Task: estimate the RPBE on r²SCAN geometries result for Cr diffusing by the vacancy mechanism in NiAl (space group Pm-3m, No. 221) (on the Ni sublattice, in a pair with one Ni vacancy) (remark: not checked against measurements).
Answer: vacancy–solute binding energy, positive for attraction 0.09 eV

Q: What does PBEsol on r²SCAN geometries give for Ir diffusing by the vacancy mechanism in ZrC (space group Fm-3m, No. 225) (on the Zr sublattice, in a pair with one Zr vacancy) (remark: not checked against measurements)?
A: The vacancy–solute binding energy, positive for attraction is 2.84 eV.